First-principles data

formula  space group  case  measured  functional  remark  result
Al1 Nb8  I4/mmm  fixed Nb8In cell  -  WC  -  average DOS within approximately ±0.2 eV of the Fermi level 1.113 states/eV per atom
D019 Ti3Sn  P63/mmc  -0.75% uniaxial strain along [0001]  -  DFT (r2SCAN)  doubtful: the average over energy may be far from the value at the Fermi level itself, and can even change the other way  average DOS within approximately ±0.2 eV of the Fermi level 1.020 states/eV per atom
Ca1 Cl6 Rh1  R-3  [0001]–[11-20] shear strain: +2.25%  -  DFT-PBEsol  -  average DOS within approximately ±0.2 eV of the Fermi level 0.745 states/eV per atom; E_strain 0.668 meV per atom; σ_shear 0.416 GPa
Co1 Mn2 Sn1  F-43m  P = 15 GPa  -  DFT (r2SCAN)  -  average DOS within approximately ±0.2 eV of the Fermi level 0.704 states/eV per atom; Fermi-surface average of v_F 3.294 10⁵ m/s; spin polarization near E_F -53.03 %; largest local spin magnetic moment μ_spin 3.673 Bohr magnetons
Fe5IrSi2  P-4m2  -  -  SOGGA11  -  average DOS within approximately ±0.2 eV of the Fermi level 0.637 states/eV per atom; spin polarization near E_F -4.64 %; largest local spin magnetic moment μ_spin 2.630 Bohr magnetons
Ca1 Co1 Ga2 Ni1  P42/mmc  -  -  hybrid DFT (HSE06)  -  average DOS within approximately ±0.2 eV of the Fermi level 0.389 states/eV per atom
TlFeH6  R-3  -  -  DFT (LDA)  not the ground state  average DOS within approximately ±0.2 eV of the Fermi level 0.847 states/eV per atom; spin polarization near E_F -85.45 %; largest local spin magnetic moment μ_spin 1.720 Bohr magnetons
Pd7 Ta1  I4/mmm  -  -  TM  -  average DOS within approximately ±0.2 eV of the Fermi level 0.450 states/eV per atom
Al1 V2  I4/mmm  -  -  DFT (LDA)  -  average DOS within approximately ±0.2 eV of the Fermi level 0.930 states/eV per atom; Fermi-surface average of v_F 2.765 10⁵ m/s
RuPt2AgCu4  R-3m  +0.5% biaxial strain in the (11-20) plane  -  DFT (r2SCAN)  -  average DOS within approximately ±0.2 eV of the Fermi level 0.496 states/eV per atom; spin polarization near E_F -56.48 %; largest local spin magnetic moment μ_spin 1.736 Bohr magnetons
Co4 Ge1 In3  P4/mmm  P = 10 GPa  -  DFT (r2SCAN)  -  average DOS within approximately ±0.2 eV of the Fermi level 0.416 states/eV per atom; spin polarization near E_F 8.28 %; largest local spin magnetic moment μ_spin 0.746 Bohr magnetons
Mo4CuGeC2  P-6m2  on the lattice of Mo4AuGeC2  -  HSE12s  -  average DOS within approximately ±0.2 eV of the Fermi level 0.404 states/eV per atom
La3 Rh1 Te2  I4/mmm  fixed La3RhSe2 cell  -  hybrid DFT (HSE06)  -  average DOS within approximately ±0.2 eV of the Fermi level 0.551 states/eV per atom
Ag2 Ir1 Mo2 Pt3  Pmm2  -3% strain along [001], no Poisson relaxation  -  DFT-PBEsol  -  average DOS within approximately ±0.2 eV of the Fermi level 0.869 states/eV per atom; E_strain 17.22 meV per atom; uniaxial normal stress (compression negative) -12.88 GPa
HfTa4  Fmmm  -  -  rMS-RPBEl  -  average DOS within approximately ±0.2 eV of the Fermi level 1.459 states/eV per atom
Cu4 Sc3  I4/mmm  -  -  HISS  -  average DOS within approximately ±0.2 eV of the Fermi level 0.346 states/eV per atom; spin polarization near E_F 17.09 %; largest local spin magnetic moment μ_spin 0.307 Bohr magnetons
Cr1 S1  P63/mmc  under biaxial strain of +2.4% in the (0001) plane  unstrained Cr1 S1 (monoclinic, C2/c): ordered moment = 3.4 μB (for Cr, neutron diffraction)  BEEF-vdW  -  average DOS within approximately ±0.2 eV of the Fermi level 1.036 states/eV per atom; Fermi-surface average of v_F 2.425 10⁵ m/s; largest local spin magnetic moment μ_spin 3.017 Bohr magnetons; magnetocrystalline anisotropy energy E_MCA (positive favors an easy axis) -0.008 meV per atom; magneto-crystalline anisotropy energy (MAE) per volume (positive values favour an easy axis) -0.088 MJ/m³; m_L (most magnetic element) -0.021 Bohr magnetons
Al2 O1  I41/amd  fixed Sc2O cell  -  DFT-PBEsol  -  average DOS within approximately ±0.2 eV of the Fermi level 0.312 states/eV per atom
HfIrNi  Cmcm  -  -  DFT-PBEsol  -  average DOS within approximately ±0.2 eV of the Fermi level 0.703 states/eV per atom; Voigt–Reuss–Hill shear modulus 73.46 GPa; VRH Young's modulus 198.3 GPa; ν (Hill average) 0.350; longitudinal acoustic velocity (polycrystalline average) 4.537 km/s; transverse sound velocity v_t of the polycrystalline aggregate 2.179 km/s
Ca1 Cu4 In1  F-43m  P = 6 GPa  -  AM05  -  average DOS within approximately ±0.2 eV of the Fermi level 0.464 states/eV per atom
Cr8 Re1  I4/mmm  -  -  TPSS  -  average DOS within approximately ±0.2 eV of the Fermi level 0.801 states/eV per atom
K1 O3 Ru1  R-3  -  -  r2SCAN+rVV10  doubtful: the average over energy may be far from the value at the Fermi level itself, and can even change the other way  average DOS within approximately ±0.2 eV of the Fermi level 0.479 states/eV per atom
Co1 Hf1 Mn1 Sn1  F-43m  fixed TiMnCoSn cell  -  DFT (r2SCAN)  doubtful: the run may have ended in a false, metastable or unconverged electronic or spin state  average DOS within approximately ±0.2 eV of the Fermi level 1.409 states/eV per atom; Fermi-surface average of v_F 1.815 10⁵ m/s; spin polarization near E_F -67.05 %; C11 160.0 GPa; C12 300.4 GPa; C44 -493.7 GPa
Fe1 Ni5 Pd1  Imm2  -  -  BLYP  -  average DOS within approximately ±0.2 eV of the Fermi level 1.248 states/eV per atom; spin polarization near E_F -75.87 %; largest local spin magnetic moment μ_spin 2.760 Bohr magnetons
Ge1 In1 Pt5  P4/mmm  under biaxial strain of +0.75% in the (001) plane  -  hybrid DFT (HSE06)  -  average DOS within approximately ±0.2 eV of the Fermi level 0.352 states/eV per atom; E_strain 1.586 meV per atom; average in-plane normal stress (+ tensile, − compressive) 2.050 GPa
Al1 Rh1 Sr2  R3m  -  -  DFT-PBEsol  -  average DOS within approximately ±0.2 eV of the Fermi level 0.705 states/eV per atom; Fermi-surface average of v_F 3.761 10⁵ m/s; Voigt–Reuss–Hill shear modulus 8.47 GPa; VRH Young's modulus 23.00 GPa; C11 59.32 GPa; C12 38.82 GPa
Cr1 Nb4  I4/m  -  -  LAK  -  average DOS within approximately ±0.2 eV of the Fermi level 1.207 states/eV per atom
Al3 Cu4 Pt1  P2/m  -  -  DFT-PBEsol  -  average DOS within approximately ±0.2 eV of the Fermi level 0.299 states/eV per atom
Co2 Fe2 Mn3  Fmmm  P = 3 GPa  -  DFT-PBEsol  -  average DOS within approximately ±0.2 eV of the Fermi level 1.600 states/eV per atom; spin polarization near E_F 7.06 %; largest local spin magnetic moment μ_spin 2.213 Bohr magnetons
TiNbSn2As2  P4mm  -  -  TM  doubtful: the cell isn't fully relaxed  average DOS within approximately ±0.2 eV of the Fermi level 0.330 states/eV per atom
HfNi2Si2  I4/mmm  +1% uniaxial strain along [110], other dimensions held  -  hybrid DFT (HSE06)  -  average DOS within approximately ±0.2 eV of the Fermi level 0.321 states/eV per atom
TiSe3  Cmcm  at 1 GPa  -  GFN1-xTB (tight binding)  -  average DOS within approximately ±0.2 eV of the Fermi level 0.284 states/eV per atom